We ran OFR2 on LuHf2In5 (#65) (remark: doubtful: it includes the strain energy of another functional's geometry) and found that its mixing energy relative to Lu3In5 and Hf3In5 in the Cmmm structure is 61.37 meV atom⁻¹.
We ran LDA on the (010) surface of PbSnSSe (Cm) (6.3 Å film) and found that its ionization potential is 5.01 eV.
When silyl rubidium (#11) is calculated with r2SCAN, the calculated largest eigenvalue gap in the neighborhood of the Fermi level is 2.293 eV and the calculated gap between the highest occupied and lowest unoccupied levels is 2.293 eV.
When the (100) surface of NaCuF3 (Pnma) (11.1 Å film) is calculated with HSE06, the calculated VBM–CBM gap is 4.21 eV.